crystal & space group & case & functional & result \\
\hline
cubic silver tetracyanoborate (AgBC4N4) & P-43m, No. 215 & P = 6 GPa & B1WC & theoretical E_g (direct) 5.769 eV \\
PbTiSe3 & Pm-3m & - & DFT (LDA) & near-Fermi-level density of states (DOS, window half-width ≈ 0.2 eV) 0.480 states/eV per atom \\
YInSe3 & R3m & - & r²SCAN+D3(BJ) & C13 16.83 GPa; C33 47.06 GPa; C44 13.16 GPa; Poisson's ratio (Voigt–Reuss–Hill average) 0.275 \\
tetragonal MgPd2Y3 & P4/mmm, No. 123 & - & HISS & near-Fermi-level density of states (DOS, window half-width ≈ 0.2 eV) 0.631 states/eV per atom \\
Y2Se3 & P-3m1 & +2.25% shear strain between [1-100] and [0001] & HISS & theoretical E_g (direct) 2.624 eV; directionally averaged hole effective mass (harmonic mean) 0.301 m0; 50th-percentile optical transition energy 5.617 eV \\
rhombohedral Pb5S2Te3 & R-3m, No. 166 & - & SOGGA & theoretical band gap 0.5 eV \\
orthorhombic HgSrBaP2 & Cmc2_1, No. 36 & - & PBE0 & theoretical band gap 1.6 eV \\
monoclinic Y5S6 & C2/m, No. 12 & - & DFT-PBEsol & average volume per atom 22 Å³ per atom \\